First-principles data

one Ru atom filling a single Ir vacancy 0.6 Å beneath the Si-terminated (011) facet of IrSi, indexed with b < a < c; r²SCAN+rVV10 on rescaled rev-vdW-DF2 geometries (remark: the same calculation in rev-vdW-DF2 missed its lab check on pure metals); substitution energy (Ru taken from solid Ru, Ir returned to solid Ir) 0.61 eV; segregation energy (from the like site 3.5 Å deep, negative if this site is favored) 0.23 eV